Computed values

compound	theory	remark	surface stress change [N/m]
Si(111) terminated with 2/3 I and 1/3 H under +0.5% strain	GGA-PBEsol	counted from the hydrogen-terminated face	-0.456